DFT results

H-phase Ti2AlN(0001)/monoclinic Bi2Se3O10(100) interface | r2SCAN+rVV10 (remark: this method failed a lab check: work of separation) | work of interfacial separation: 7.14 J m⁻²